First-principles data

| Compound | Space group | System | Functional | Remark | Result |
|---|---|---|---|---|---|
| H3PO4-assisted hydrolysis of the Si–O bond in the SiO2 cluster model Si(OH)3-OSi(OH)3 in aqueous solution | - | 3 additional explicit water molecules, 1 M etchant, associative mechanism | r²SCAN-D4/SMD//B3LYP-D4 | this method missed its lab check | Gibbs energy of the reactant complex relative to the separated reactants (25 °C) -12.7 kJ/mol; Gibbs energy of the first transition state relative to the separated reactants (Si-O forms, 25 °C) 51.8 kJ/mol; Gibbs energy of the first intermediate relative to the separated reactants (adduct, 25 °C) 44.9 kJ/mol; Gibbs energy of the third transition state relative to the separated reactants (Si-O breaks and 2 H transfers, 25 °C) 77.5 kJ/mol; Gibbs energy of the product complex relative to the separated reactants (25 °C) 3.2 kJ/mol |
| InGaZnO4 | P2/m, No. 10 | F_{i} center, Ga and Zn ordered in rows, charge 0, spin 1/2, about Cs symmetry, nucleus: In with 6 O at 2.16 to 2.25 Å, 5.15 Å from the atom with the most spin | PBEsol on HSE06 geometries | the isotropic part lacks core polarization | isotropic ¹¹⁵In hyperfine coupling a -9.37 MHz; axial ¹¹⁵In hyperfine coupling b (A∥ = a + 2b) 0.13 MHz |
| loss of one H atom from adsorbed CH3NH2 to the Co/Si-terminated CoSi2(110) surface, leaving CH2NH2* and H* | - | - | harmonic transition-state theory on optB88-vdW//rev-vdW-DF2 | the same calculation in rev-vdW-DF2 missed its lab check on barriers | log10 of the forward rate constant in s⁻¹ (200 °C) -0.2; log10 of the forward rate constant in s⁻¹ (300 °C) 1.9; log10 of the forward rate constant in s⁻¹ (400 °C) 3.4; log10 of the backward rate constant in s⁻¹ (300 °C, per site at unit coverages) 3.1; log10 of the reaction probability per collision from the gas (300 °C) -4.7 |
| H at an interstitial site in amorphous In-Zn oxide (In:Zn = 1:1 at. ratio) | - | mean over 5 sites with 2 In around the site, Fermi level at the conduction band minimum, against ½H2 | HSE06 hybrid DFT | a learned potential made the glass; not checked against measurements; some of its traps are shallow in r2SCAN, and may ionise in a larger cell | formation energy (charge -1, counting only the hydride at -1) 1.42 eV |